Calculated properties

| crystal | symmetry | system | functional | remark | result |
|---|---|---|---|---|---|
| 4H-metallic silver | P6₃/mmc, hexagonal | ε_biax = +2.4% in the (0001) plane, all other strains zero | DFT-LDA | - | density of states N(E) averaged over approximately EF ± 0.2 eV 0.279 states/eV per atom; Fermi-surface average of vF 13.38 10⁵ m/s |
| Zr2GaBi | Amm2 | - | DFT-LDA | - | density of states N(E) averaged over approximately EF ± 0.2 eV 0.360 states/eV per atom; Fermi-surface average of vF 3.794 10⁵ m/s |
| B2 indium(II) telluride | - | - | GGA-PBE | doubtful | density of states N(E) averaged over approximately EF ± 0.2 eV 0.553 states/eV per atom |
| Cu4 Ge2 Hf3 | P6̄2m, hexagonal | +3.6% [112̄0] uniaxial strain, lateral dimensions fixed | GGA-PBE | - | density of states N(E) averaged over approximately EF ± 0.2 eV 0.373 states/eV per atom |
| Ag1 Co2 Cu2 | R3̄m, rhombohedral | ε_biax = +2.4% in the (0001) plane | PW91 | - | density of states N(E) averaged over approximately EF ± 0.2 eV 0.602 states/eV per atom; spin polarization near EF -51.02 %; largest atomic spin magnetic moment 1.709 μ_B |
| Fe1 Gd1 In1 O4 | I4mm, tetragonal | - | GGA-PBEsol | - | density of states N(E) averaged over approximately EF ± 0.2 eV 0.349 states/eV per atom; spin polarization near EF -70.25 %; largest atomic spin magnetic moment 6.760 μ_B |
| Fe1 Hf1 K1 La1 O6 | F4̄3m, cubic | - | vdW-DF-C09 | - | density of states N(E) averaged over approximately EF ± 0.2 eV 0.333 states/eV per atom; spin polarization near EF -100 %; largest atomic spin magnetic moment 1.608 μ_B |
| Ba2RuMnBi4 | I-4m2 | - | r²SCAN | doubtful | density of states N(E) averaged over approximately EF ± 0.2 eV 1.077 states/eV per atom |